{"compound": "GeSn2", "space_group": "P-3m1", "system": "at 1.5 GPa", "method": "PBE", "calculated band gap [eV]": 0.00}
{"compound": "ordered NiSe0.5S0.5", "space_group": "P-6m2, No. 187", "system": "+3% axial strain in the [1-100] direction", "method": "vdW-DF-cx", "calculated band gap [eV]": 0.00}
{"compound": "PbCdSSe", "space_group": "R3m", "system": "+3% biaxial strain in the (0001) plane, other dimensions held", "method": "PBE0", "calculated band gap [eV]": 1.93}
{"compound": "β-Ga2O3", "space_group": "C2/m, No. 12", "method": "LDA", "calculated band gap [eV]": 1.86, "expt.": "band gap 4.8 eV (approximate)"}
{"compound": "CsO3Cl", "space_group": "R3m, No. 160", "system": "+1.5% (11-20) biaxial strain", "method": "PBE0@PBE", "calculated band gap [eV]": 7.86}
{"compound": "HgCu2Br4", "space_group": "I-42m, No. 121", "method": "r2SCAN", "calculated band gap [eV]": 0.33}
{"compound": "Hf3VS8", "space_group": "P-3m1", "method": "MS2", "calculated band gap [eV]": 0.00}
{"compound": "ordered YSc0.5In0.5N2", "space_group": "I4/mmm, No. 139", "system": "-1% (110) biaxial strain", "method": "PBE", "calculated band gap [eV]": 0.58}
{"compound": "Ga2InN3", "space_group": "P-3m1", "system": "+2% uniaxial strain along [11-20]", "method": "PBEsol", "remark": "doubtful: the gap is so narrow that the bands may be crossed or inverted", "calculated band gap [eV]": 0.07}
{"compound": "VReS4", "system": "sheet", "method": "PBEsol", "calculated band gap [eV]": 1.13}
{"compound": "Ag3AuI4", "space_group": "P3m1", "system": "-1% biaxial strain in the (0001) plane", "method": "PBE0@PBE", "calculated band gap [eV]": 2.54}
{"compound": "hexagonal La2O3", "method": "optB88-vdW", "calculated band gap [eV]": 3.83, "expt.": "band gap 6.0 eV"}
{"compound": "HfSSe", "system": "atomically thin sheet", "method": "WC", "calculated band gap [eV]": 0.54}
{"compound": "ZrSSe", "system": "atomically thin sheet", "method": "PBEsol", "calculated band gap [eV]": 0.55}
{"compound": "NbZr2O6", "space_group": "P-3m1", "method": "r2SCAN", "calculated band gap [eV]": 0.00}
{"compound": "MoTa", "space_group": "Cmmm, No. 65", "system": "[100], [010] shear strain component = +2.4%", "method": "LDA", "calculated band gap [eV]": 0.00}